| formula | functional | d_min (film–substrate) [angstrom] | interfacial dipole energy [eV] |
|---|---|---|---|
| MoGe2(101) (Pnma) on top of NbFeSb(110) (F-43m) | r²SCAN+rVV10 | 2.53 | 0.75 |
| CuSe2(010) (Pnnm) on top of InI(010) (Cmcm) | r²SCAN+rVV10 | 3.08 | 0.54 |
| WTe2(001) (Pmn2_1) on top of Nd2O2S(01-11) (P-3m1) | r²SCAN+rVV10 | 3.09 | 0.01 |
| WB(001) (I4_1/amd) on top of BaAgSb(10-10) (P6_3/mmc) | r²SCAN+rVV10 | 2.21 | 0.95 |
| WTe2(001) (Pmn2_1) on top of BP(110) (F-43m) | r²SCAN+rVV10 | 3.53 | -0.60 |
| Pm-3n V3Si(100) on Ibam Ba2ZnBi2(010) | r²SCAN+rVV10 | 3.02 | 1.65 |
| I4/mmm Gd2BiO2(001) on C2221 BaNb2O6(021) | r²SCAN+rVV10 | 2.18 | 0.82 |
| TaO2(100) (P4_2/mnm) on top of AlF3(01-12) (R-3c) | r²SCAN+rVV10 | 1.88 | -2.41 |